Relaxed structures from a DFT study of an O vacancy holding one H in amorphous In-Y oxide (In:Y = 5:1)

They can include metastable forms and reference structures, such as a clean host or a free molecule. Learned potentials proposed many of the starting structures, and made any amorphous part.

A periodic cell (HIn50O89Y10, charge +1), relaxed in r2SCAN:
150
Lattice="12.6419 0 0 0 12.6419 0 0 0 12.6419" pbc="T T T"
O 4.177 10.414 0.044
In 7.37 12.542 0.102
In 12.209 8.046 0.199
Y 6.197 9.159 0.182
In 11.177 4.826 0.307
O 2.205 2.542 0.42
In 4.355 2.231 0.485
O 10.4 6.837 0.535
O 7.559 7.246 0.512
In 2.772 7.476 0.544
In 9.943 10.646 0.511
O 12.429 1.253 0.656
O 3.432 5.397 0.679
O 1.452 9.029 0.878
Y 5.659 5.778 1.072
O 0.903 6.475 1.121
In 1.604 4.421 1.215
In 10.429 1.372 1.309
In 7.642 3.255 1.349
O 9.853 3.47 1.25
O 4.664 7.927 1.368
O 8.083 1.29 1.529
O 6.464 11.121 1.572
In 1.552 0.918 1.762
O 5.505 3.432 1.828
O 2.071 11.522 1.844
In 4.399 11.668 1.873
O 3.709 1.009 2.136
In 8.97 7.538 2.079
O 12.267 4.416 2.196
O 9.531 9.549 2.245
O 11.989 8.44 2.527
O 7.108 8.549 2.896
In 12.301 6.461 2.96
Y 1.043 9.884 3.141
In 7.764 10.528 3.141
O 2.679 4.034 3.212
O 9.17 12.031 3.25
O 10.107 6.204 3.309
O 10.398 1.765 3.351
O 8.02 3.599 3.42
In 10.21 3.935 3.395
O 5.303 6.108 3.392
In 5.089 8.377 3.434
O 11.954 11.258 3.374
In 8.21 1.224 3.709
O 1.146 1.683 3.666
Y 4.456 2.395 3.714
O 4.671 10.643 3.782
O 6.188 0.968 3.902
In 3.26 5.922 4.047
O 2.961 8.195 4.022
In 10.797 9.597 4.148
In 0.919 3.664 4.394
O 1.099 5.953 4.366
In 10.915 0.062 4.551
In 6.8 4.845 4.596
O 11.62 3.986 4.864
O 1.814 10.985 4.951
O 12.612 9.05 5.138
In 1.698 0.362 5.157
O 3.734 0.836 5.213
O 5.09 3.866 5.184
O 9.303 8.487 5.171
O 7.356 10.81 5.242
In 5.638 12.113 5.208
H 9.425 4.661 5.266
In 9.726 6.469 5.519
O 7.495 6.453 5.641
O 5.308 8.533 5.613
In 3.447 9.837 5.598
O 9.052 0.882 5.654
O 10.55 11.001 5.939
O 12.417 0.4 6.015
O 3.179 6.102 6.145
In 7.428 8.736 6.144
Y 1.067 7.42 6.155
O 11.692 6.642 6.451
O 1.011 3.608 6.629
O 7.55 3.735 6.621
Y 0.1 10.664 6.759
O 4.645 11.121 6.844
In 8.73 11.618 6.766
In 11.702 4.572 6.864
In 4.924 6.97 6.938
O 5.98 0.966 7.022
In 5.563 3.224 7.148
O 2.053 9.232 7.101
In 8.908 2.271 7.23
In 3.906 0.556 7.34
O 1.923 0.013 7.449
O 10.921 2.745 7.622
O 3.549 2.807 7.641
In 2.502 4.717 7.624
O 9.698 5.737 7.742
In 7.669 5.543 7.808
O 6.902 7.552 7.877
O 7.608 10.14 7.885
Y 0.084 1.437 8.013
O 5.388 5.261 8.013
O 8.594 0.416 8.317
O 1.533 6.612 8.305
O 12.075 9.129 8.343
O 4.403 8.132 8.648
In 5.42 10.102 8.626
Y 11.046 7.238 8.851
O 12.455 12.018 8.892
O 12.041 5.044 8.971
In 6.604 0.752 9.14
O 5.921 2.731 9.204
O 8.741 2.919 9.321
Y 2.267 8.605 9.259
O 4.213 0.57 9.455
In 10.577 3.765 9.639
O 3.559 10.568 9.595
In 1.893 12.069 9.579
O 1.575 1.74 9.736
In 3.614 2.537 9.762
O 2.557 4.454 9.76
In 5.992 7.136 9.777
O 7.472 5.604 9.971
In 8.242 9.861 10.04
O 9.87 11.128 9.97
O 6.341 11.526 9.985
O 9.349 8.023 10.141
In 11.769 10.296 10.077
Y 9.671 0.636 10.332
O 11.46 1.951 10.332
In 0.86 5.753 10.321
In 7.171 3.544 10.647
O 6.384 9.003 10.575
O 1.187 10.161 10.552
O 12.233 7.338 10.808
O 7.648 1.282 11.111
O 2.487 7.063 11.093
In 4.489 11.838 11.1
In 3.773 5.314 11.198
O 9.994 4.872 11.26
O 4.624 3.38 11.418
In 0.594 2.127 11.545
In 8.754 6.517 11.523
O 5.285 6.592 11.643
O 2.381 12.535 11.618
O 0.348 4.282 11.917
O 11.581 9.946 12.211
O 8.06 10.462 12.224
O 7.237 4.542 12.491
In 1.955 10.704 12.48
O 9.811 12.631 12.546
O 5.295 0.429 12.61

A periodic cell (HIn50O89Y10, charge +1), relaxed in HSE06:
150
Lattice="12.6419 0 0 0 12.6419 0 0 0 12.6419" pbc="T T T"
O 4.195 10.429 0.053
In 7.36 12.556 0.126
In 12.228 8.043 0.175
Y 6.229 9.174 0.223
In 11.168 4.823 0.32
In 4.334 2.217 0.494
O 2.175 2.535 0.469
O 10.428 6.843 0.518
O 7.591 7.217 0.482
In 2.772 7.471 0.527
In 9.938 10.641 0.47
O 12.424 1.255 0.686
O 3.416 5.398 0.671
O 1.462 9.028 0.861
Y 5.646 5.763 1.031
O 0.907 6.484 1.112
In 1.598 4.431 1.219
In 10.428 1.381 1.33
O 9.851 3.471 1.277
O 4.667 7.91 1.333
In 7.625 3.241 1.374
O 8.084 1.289 1.553
O 6.468 11.148 1.587
In 1.542 0.923 1.801
O 5.485 3.409 1.832
O 2.045 11.529 1.825
In 4.395 11.666 1.869
In 8.992 7.546 2.042
O 3.712 0.994 2.148
O 12.27 4.441 2.184
O 9.527 9.558 2.217
O 11.995 8.45 2.528
O 7.081 8.579 2.796
In 12.303 6.474 2.946
Y 1.017 9.908 3.132
In 7.766 10.527 3.141
O 2.674 4.051 3.233
O 10.108 6.222 3.289
O 9.153 12.022 3.309
O 10.382 1.757 3.368
O 8.01 3.614 3.424
In 10.2 3.939 3.41
O 5.293 6.101 3.378
In 5.095 8.36 3.414
O 11.938 11.256 3.404
In 8.209 1.215 3.733
O 1.173 1.686 3.704
Y 4.465 2.386 3.725
O 4.66 10.639 3.768
O 6.195 0.969 3.932
In 3.254 5.937 4.045
O 2.991 8.191 4.012
In 10.789 9.597 4.143
O 1.099 5.978 4.35
In 0.925 3.676 4.401
In 10.902 0.057 4.577
In 6.789 4.855 4.59
O 11.627 3.977 4.857
O 1.812 10.982 4.941
O 9.277 8.492 5.137
O 12.6 9.049 5.139
In 1.702 0.352 5.186
O 3.735 0.827 5.22
O 5.138 3.824 5.198
H 9.429 4.675 5.245
O 7.338 10.807 5.241
In 5.617 12.098 5.191
In 9.727 6.485 5.508
O 7.49 6.448 5.628
O 5.32 8.525 5.595
In 3.44 9.827 5.577
O 9.055 0.893 5.68
O 12.417 0.375 6.029
O 10.526 10.997 5.951
O 3.198 6.105 6.143
Y 1.065 7.418 6.146
In 7.428 8.747 6.153
O 11.707 6.627 6.426
O 1.021 3.651 6.614
O 7.586 3.729 6.683
Y 0.069 10.64 6.744
O 4.634 11.117 6.823
In 8.71 11.631 6.762
In 11.704 4.57 6.856
In 4.932 6.986 6.94
O 5.98 0.973 7.055
O 2.055 9.224 7.087
In 5.595 3.232 7.182
In 3.926 0.573 7.34
In 8.933 2.264 7.268
O 1.943 0.064 7.462
O 10.946 2.753 7.642
In 2.509 4.73 7.612
O 3.575 2.836 7.655
O 9.681 5.831 7.686
In 7.674 5.572 7.79
O 6.899 7.571 7.87
O 7.605 10.149 7.883
Y 0.079 1.398 8.03
O 5.423 5.282 7.993
O 8.592 0.41 8.332
O 1.529 6.627 8.292
O 12.042 9.139 8.328
O 4.426 8.148 8.65
In 5.408 10.12 8.604
Y 11.046 7.247 8.822
O 12.48 11.993 8.882
O 12.004 5.064 8.966
In 6.601 0.76 9.162
O 5.953 2.745 9.244
Y 2.288 8.603 9.245
O 8.802 2.894 9.365
O 4.213 0.581 9.451
O 3.559 10.572 9.584
In 1.902 12.05 9.571
In 10.629 3.738 9.69
O 2.524 4.468 9.73
O 1.543 1.732 9.764
In 3.562 2.523 9.755
In 6.013 7.143 9.784
O 7.514 5.628 9.96
In 8.237 9.868 10.036
O 9.876 11.121 10.009
O 6.314 11.515 9.958
O 9.373 8.049 10.125
In 11.776 10.286 10.069
In 0.848 5.762 10.297
Y 9.657 0.621 10.36
O 11.459 1.92 10.366
O 1.193 10.141 10.544
In 7.24 3.568 10.627
O 6.421 8.977 10.62
O 12.226 7.33 10.792
O 7.654 1.241 11.114
O 2.482 7.056 11.084
In 4.492 11.841 11.095
In 3.734 5.287 11.191
O 9.973 4.85 11.284
O 4.486 3.341 11.422
In 8.804 6.553 11.489
In 0.583 2.125 11.578
O 5.283 6.505 11.595
O 2.398 12.504 11.591
O 0.327 4.28 11.909
O 11.569 9.924 12.194
O 8.05 10.492 12.224
O 7.181 4.464 12.491
In 1.975 10.695 12.469
O 5.291 0.434 12.602
O 9.821 12.636 12.581
